1. clean Pt(111), Cl atom (in Cl2Si; bonded to Si; one of 2 alike) of reacted Si2Cl6 (split into Cl3Si (on Pt), Cl2Si (on Pt) and Cl (on Pt)), adsorbed at an areal density of 0.94/nm²: r2SCAN+rVV10 (remark: other products may be lower) r(Cl-Si) 2.04 angstrom, height above the topmost non-hydrogen atom of the adsorbate-free surface 3.5 angstrom
2. bare, unpassivated (101) surface of the anatase polymorph of TiO2, Cl atom (in Cl3Si; bonded to Si, and to Ti of the surface; one of 2 alike) of reacted SiCl4 (split into Cl3Si (on O and Ti) and Cl (on Ti)), adsorbed at an areal density of 0.86/nm²: r2SCAN+rVV10 (remark: other products may be lower) r(Cl-Si) 2.07 angstrom, Cl(adsorbate)-Ti(surface) bond distance 2.83 angstrom, height above the topmost non-hydrogen atom of the adsorbate-free surface 1.7 angstrom
3. Cl–Si(111) (one Si–Cl bond per top-layer atom), Cl atom (bonded to Si of the surface) of reacted ClF3 (split into Cl (on Si), 2 × F (on Si) and Cl2FSi (with Cl2Si from the slab, with no bond to the surface)), adsorbed at an areal density of 0.87/nm²: r2SCAN+rVV10 (remark: other products may be lower) Cl(adsorbate)-Si(surface) bond distance 2.11 angstrom, height above the topmost non-hydrogen atom of the adsorbate-free surface -1.2 angstrom